Simulation summary

At the r2SCAN on HSE06 geometries level, the C_{B}–V_{N} pair in hexagonal boron nitride (at the measured lattice, charge -1, spin 1/2, about C1 symmetry, nucleus: B with 3 N at 1.42 to 1.47 Å, 2.42 Å from the atom with the most spin) (remark: this charge is never the stable one; in a test radical the isotropic part was over 25% off the all-electron value) shows an isotropic ¹¹B hyperfine coupling constant of 1.48 MHz and an A_dip(¹¹B) (A∥ = A_iso + 2A_dip) of 1.61 MHz.